HfO2 (space group Pca21), Mg on Hf's site next to a vacancy of O, charge -1, spin 1/2, on the O site with 3 Hf at a mean 2.10 Å, about C1 symmetry, nucleus: O with 4 Hf at 2.06 to 2.25 Å, 5.46 Å from the atom with the most spin by PBEsol on HSE06 geometries (remark: the electron may be partly the host's own) → isotropic hyperfine parameter a for ¹⁷O -11.6 MHz, anisotropic ¹⁷O hyperfine coupling constant b (A∥ = a + 2b) -1.60 MHz, ¹⁷O quadrupole coupling constant -1.11 MHz, Voronoi atomic spin population ρ 0.012 electrons
hexagonal La₂O₃, N_O-N_O complex, charge -1, spin 1/2, on the O site with 6 La at a mean 2.73 Å and the O site with 4 La at a mean 2.39 Å, about Cs symmetry, nucleus: La with 6 O at 2.35 to 2.74 Å and 1 N at 2.74 Å, 2.74 Å from the atom with the most spin, mean of 2 alike by hybrid DFT (HSE06) (remark: this charge is never the stable one; the isotropic part lacks core polarization) → A_iso(¹³⁹La) 23.2 MHz, axial component T of the ¹³⁹La A-tensor (A∥ = a_iso + 2T) 13.9 MHz
silicon (100)-(2×1) with a single chlorine on each dimer atom, etch step (*Si)2(*SiCl)SiCl + Cl(g) → (*Si)(*SiCl)SiCl2 + *Si• (Cl• breaking the Si-Si back bond; biaxially strained by -2%), 1.14 nm² cell by r2SCAN+rVV10 (remark: this method missed its lab check on barriers; a barrierless path may exist; a lower path may exist; semilocal DFT tends to lower or remove radicals' barriers; the saddle may be that of another motion; without the halogen atom's spin-orbit coupling) → ΔETS (relative to the separated reactants) -0.08 eV
gas-phase dissociation SnMe3(NiPr2)⁺ → SnMe2(NiPr2) + CH3⁺ by ωB97M-V//ωB97X-D3(BJ) (remark: not checked against measurements) → 0 K dissociation energy 5.82 eV
polar orthorhombic (Pca21) Hf0.5Zr0.5O2 with Ho on 12.5% of the cation sites and compensating vacancies on 3.12% of the O sites, stress-free, one quasi-random Hf14Zr14Ho4O62 cell, lowest unconstrained path found for polarization reversal in 32 formula units by r2SCAN+rVV10 (remark: 4f levels left out) → saddle-point volume per cation site 34.03 Å³, calculated electronic band gap (at the transition state) 3.85 eV
SiC (space group F-43m), Fe on Si's site at the C core of the 90° Shockley partial, Burgers vector 1/6⟨112⟩, line along ⟨110⟩, glide plane (111), core structure: glide set, with the double-period reconstruction, one defect per 12.3 Å of line by dielectric-dependent r2SCAN hybrid on r2SCAN geometries (remark: the same calculation in r2SCAN missed its lab check in Si) → dislocation binding energy with the Fermi level at the middle of the band gap, positive if attractive, defect charge -1 in the bulk and 0 at the dislocation core 1.20 eV
amorphous In-Ga-Zn-O (In:Ga:Zn = 1:1:2), O atom (of a hydroxyl; neighbours In at 2.18 Å (which has 6 O), In at 2.19 Å (6 O); H at 0.970 Å; 0.97 Å from the defect) at interstitial H (charge +1; as a hydroxyl; nearest metals In at 2.7 Å, In at 2.8 Å, Zn at 2.9 Å, Zn at 2.9 Å and Ga at 3.1 Å) by HSE06 ΔSCF on r2SCAN geometries (remark: a learned potential made the glass; without the cell's charged background, about 0.2 eV higher per unit of positive charge) → O 1s core-level shift (CLS) from the mean O binding energy in the pristine film 1.00 eV
dissociation of aqueous [Cu(C₂H₃N₃)₂(H₂O)₃]²⁺ into [Cu(C₂H₂N₃)(C₂H₃N₃)(H₂O)₃]⁺ and H⁺, ligand, in any protonation state: 1,2,4-triazole by ωB97M-V/C-PCM//B3LYP-D4 with no outer waters and a literature proton hydration energy (remark: the same calculation in ωB97M-V/SMD missed its lab check) → acid dissociation constant (pKa) at 25 °C 1.2
zinc-blende BP, point defect Wᵢ, neutral by r2SCAN + T-matrix and Boltzmann transport (remark: this method missed its lab check; rough, as a distortion around the defect is nearly unstable; its structure depends on the supercell's size) → concentration of defects at which the phonon thermal conductivity at 300 K falls by 10% 4.4e+17 per cm³, concentration of defects at which the phonon thermal conductivity at 300 K falls by 50% 7.5e+18 per cm³
aqueous cleavage of the Si-N bond of SiCl(OH)2-NHSiH3 (a cluster model of nitride with leftover Cl) by H2F3⁻, 3 further explicit waters, etchant at 1 mol/L, associative path by PBE0-D3(BJ)/SMD//B3LYP-D4 (remark: this method missed its lab check) → Gibbs energy ΔG of the post-reactive complex relative to the reactants at infinite separation (25 °C) -38.5 kJ mol⁻¹
amorphous In-Ga-Zn oxide (In:Ga:Zn = 3:2:1), Ga atom (bonded to 4 O; 3.49 Å from the defect) at interstitial H (charge -1; as H on metal; nearest metals Ga at 1.6 Å, Ga at 2.9 Å, In at 3.0 Å, Zn at 3.5 Å and Ga at 3.5 Å) by DFT (r2SCAN) (remark: not checked against measurements; a learned potential made the glass; usually not the lowest form at this charge; without the cell's charged background, about 0.2 eV higher per unit of positive charge; with the core hole its sign may differ) → initial-state Ga 1s binding energy relative to the average for gallium in the defect-free film -0.10 eV, initial-state Ga 1s core-level shift (CLS) from the same atom's binding energy in the pristine structure -0.10 eV
cubic Y₂O₃, point defect Oᵢ, charge +1, C1 symmetry, local vibrational mode: the only one, mainly a stretch of O-O by HSE06 at r2SCAN's lattice (remark: its lab check passed, but had no case like this) → harm. freq. 1273 cm^-1
gas-phase conversion of the N,N'-dimethylacetamidinate complex Rh(Me-amd)(CO)₂ to RhH(Me-amd)(SiHCl₂)(CO)₂ by oxidative addition of SiH₂Cl₂, Me-amd: N,N'-dimethylacetamidinate by PW6B95-D3(BJ)//ωB97X-D3(BJ) (remark: the same calculation in ωB97M-V missed its lab check on activation energies) → activation enthalpy at 298 K relative to the separated reactants on the singlet surface 33.9 kJ mol⁻¹
wurtzite AlN (space group P6₃mc, no. 186), Mg_Al-Ga_Al complex, charge 0, spin 1/2, about Cs symmetry, nucleus: Al with 4 N at 1.88 to 1.89 Å, 2.89 Å from the atom with the most spin by hybrid DFT (HSE06) → ²⁷Al quadrupolar coupling constant 1.29 MHz, η_EFG 0.42, Voronoi atomic spin population ρ -0.005 electrons, atomic p spin population ρp (PAW sphere) -0.002 electrons, d-orbital spin population in the atom's PAW sphere -0.001 electrons
gas-phase protolysis Co(acac)2 + H2O2 → Co(acac)(OOH) + Hacac, Hacac: acetylacetone (enol), acac: acetylacetonate by collision-limit rate theory on PW6B95-D3(BJ)//ωB97X-D3(BJ) (remark: the same calculation in ωB97M-V missed its lab check on rates; no saddle was found, and the real rate may be far lower) → log10 of the upper-bound bimolecular rate constant in cm³/(molecule·s) at 100 °C (high-pressure limit) -21.5, log10 of the upper-bound bimolecular rate constant in cm³/(molecule·s) at 200 °C (high-pressure limit) -18.5, log10 of the upper-bound bimolecular rate constant in cm³/(molecule·s) at 300 °C (high-pressure limit) -16.5, log10 of the upper-bound bimolecular rate constant in cm³/(molecule·s) at 400 °C (high-pressure limit) -15.1
OCH₃-terminated α-cristobalite SiO₂(101) (4.9 OCH₃/nm²), C atom (in CO; bonded to O, and to O and C of the surface) of reacted CO (turned into C2H3O (with CH3 from the slab, on O)), coverage 0.61 per nm² by r2SCAN+rVV10 (remark: other products may be lower) → r(C-O) 1.20 Å, d(C–O_surf) 1.36 Å, C–C bond length to the surface 1.50 Å, height above the topmost non-hydrogen atom of the adsorbate-free surface 0.0 Å